SrZn4S5 (space group P213) by r2SCAN+rVV10, with faces that a learned potential relaxed and DFT didn't -> E_f (5 nm NP, from slabs relaxed by MLIP, not DFT) -1.086 eV per atom
HfCuCsTeS2 (space group Cmcm, No. 63) by r2SCAN+rVV10, with faces that a learned potential relaxed and DFT didn't -> E_f (5 nm NP, from slabs relaxed by MLIP, not DFT) -1.174 eV per atom
lanthanum monosilicide (space group Cmcm, No. 63) by r2SCAN, with faces that a learned potential relaxed and DFT didn't -> E_f (5 nm NP, from slabs relaxed by MLIP, not DFT) -0.582 eV per atom
Laves phase CsBi2 (space group Fd-3m) by r2SCAN+rVV10, with faces that a learned potential relaxed and DFT didn't -> E_f (5 nm NP, from slabs relaxed by MLIP, not DFT) -0.295 eV per atom